compound  space group  theory  remark  energy of formation [eV per atom]
BeHg3Zn2S6  No. 8  r²SCAN  -  -0.54
ordered W0.75Mo0.25  No. 65  r²SCAN  -  0.01
Nb2Se3  No. 11  GGA-PBE  -  -0.87
CaHfSi2  Amm2  rVV10  doubtful: it includes the strain energy of another functional's geometry  -0.40